Simulation summary

GaAs (F-43m) with Sc on 1.56% of the Ga sites (3.4×10²⁰ cm⁻³), periodic array of neutral dopants, at the undoped r2SCAN lattice, no spin-orbit coupling; LAK on r2SCAN geometries (remark: not checked against measurements); mean E − E_VBM of the Sc d level in the CB 2.11 eV; onset of the Sc d band within the conduction band, measured from the valence band top 1.87 eV; upper edge of the Sc d level in the conduction band relative to the VBM 2.43 eV; fractional occupation of the Sc d level in the conduction band 0.0 %; Sc-projected weight of the Sc d resonance in the conduction band 54 %